DFT results

formula; symmetry; method; average volume per atom [Å3/atom]
V2Co3Rh3; Pmmm, no. 47; r²SCAN; 12.5
Rb2GaVF6; R-3m, no. 166; r2SCAN+U; 17.1